| Crystal | System | Method | Remark | Quadrupole coupling C_Q of ¹⁷O [MHz] |
|---|---|---|---|---|
| glassy InGaZnO₄ | O atom (bonded to 1 In, 1 Ga and 2 Zn at 1.84 to 2.30 Å), quenched sample no. 1, free of defects | r2SCAN with semicore states | such values missed their lab check; a learned potential made the glass | -3.56 |